Calculated properties

PBEsol+SOC gives Cs₂FeF₅ (P4/mmm) a net spin moment of 0.00 μB per atom. AM05 predicts that Co₂NiIn₃ (P4/mmm) has a net spin moment of 0.19 μB per atom. DFT-PBEsol predicts that L12 Ni₃Fe ((001) in-plane biaxial strain of +1.2%) has a net spin moment of 1.18 μB per atom. Measurements on unstrained Fe0.25Ni0.75 (Pm-3m) find a saturation moment per atom of 1.22 μB (single crystal, 300 K, atomically ordered, volume magnetization). DFT (r2SCAN) predicts that TiCo4Ga (F-43m) (remark: doubtful) has a net spin moment of 0.99 μB per atom. r²SCAN+D3(BJ) gives RuNO₂F₆ (Cmmm) (at 1.5 gigapascals) a net spin moment of 0.30 μB per atom. WC gives ErPtBi (F-43m) ((001) in-plane biaxial strain of +1%) (remark: doubtful: the run may have ended in a false, metastable or unconverged electronic or spin state) a net spin moment of 0.89 μB per atom. BEEF-vdW gives TiVTa₂O₈ (Imm2) a net spin moment of 0.25 μB per atom. DFT-PBEsol predicts that SrVF₆ (R-3m) has a net spin moment of 0.12 μB per atom.